| Compound | Space group | Theory | Calculated electronic band gap [eV] |
|---|---|---|---|
| TlLaS2 | R-3m | DD-r²SCANH with spin-orbit coupling | 2.99 |
| Ni2O5S | #141 | PBE+U | 3.12 |
| TaNiTe2 | #53 | PBE | 0.00 |
| Ni8B | #225 | r2SCAN | 0.00 |